Computed values

Calculations on Sr2AgZnF8 [P-1] with r2SCAN yield a net magnetization of 0.1 μB/atom. With r2SCAN+U, we obtain for Co2FeSnO6 [R3] a mean Bader basin volume V_Bader of Co of 8.2 Å^3, a mean Bader basin volume V_Bader of Fe of 7.7 Å^3, a mean Bader basin volume V_Bader of Sn of 10.2 Å^3 and a mean Bader basin volume V_Bader of O of 11.5 Å^3.